Formula; Space group; System; Theory; Remark; Ω_rel at q = 0 [Å³]; dE_f/dε for biaxial strain in the (001) plane, tension positive, q = 0 [meV/%]; dE_f/dε (uniaxial stress ∥ [100], tensile ε > 0, q = 0) [meV/%]
4H-SiC; P63mc; interstitial W, in its lowest form at each charge; DD-r2SCAN; not checked against measurements; 15.0; -580; -231